First-principles data

r2SCAN gives a substitutional boron impurity at the silicon site (site 1 of 6) in triclinic SnSi6C4Ge3 (space group No. 1) (1-in-18 replacement) a DOS within ~0.4 eV of EF of 0.109 states/eV per atom. r²SCAN+rVV10 predicts that a neutral nickel vacancy (4-fold site) in tetragonal CoNi5S8 (space group No. 119) (28 atoms per supercell) has a DOS within ~0.4 eV of EF of 0.500 states/eV per atom. PBEsol gives NiAl2O4 spinel a DOS within ~0.4 eV of EF of 0.431 states/eV per atom, an electron spin polarization in an energy window around EF of -99.96 %, a Voigt–Reuss–Hill shear modulus of 53.21 GPa, a Young's modulus (Voigt–Reuss–Hill average) of 146.9 GPa, an elastic stiffness coefficient c11 of 234.0 GPa and an elastic stiffness coefficient c12 of 190.2 GPa. optPBE-vdW gives a neutral Au vacancy (site 1 of 3) in MnAu5Zn2 (space group Pbam) (32-atom cell) a DOS within ~0.4 eV of EF of 0.410 states/eV per atom, an electron spin polarization in an energy window around EF of -22.26 %, a net spin magnetisation per cell of 15.74 μB and a maximum spin magnetic moment on a single atom of 3.833 μB. r2SCAN gives a substitutional germanium impurity at the chromium site in cubic Cr3Si (space group No. 223) (1-in-24 replacement) a DOS within ~0.4 eV of EF of 0.681 states/eV per atom. HSE06 gives a neutral O vacancy (site 1 of 4) in Cu2ZnO4 (space group R3m) (28-atom cell) a DOS within ~0.4 eV of EF of 0.250 states/eV per atom. mBEEF predicts that a substitutional magnesium impurity at the germanium site in A15-type V3Ge (1-in-8 replacement) has a DOS within ~0.4 eV of EF of 1.213 states/eV per atom. HSE06 gives hexagonal HfAuIn (space group No. 187) (remark: doubtful) a DOS within ~0.4 eV of EF of 0.371 states/eV per atom.